DFT results

Formula & Space group & Case & Theory & Density of states within about 0.2 eV of the Fermi level [states/eV per atom] & Energy relative to the unstrained cell [meV/atom] & Mean in-plane stress, positive in tension [GPa] \\
\hline
Sc$_3$VRu$_4$ & R$\bar{3}$m & +0.75% biaxial strain in the (0001) plane & r²SCAN & 0.534 & 1.340 & 1.952 \\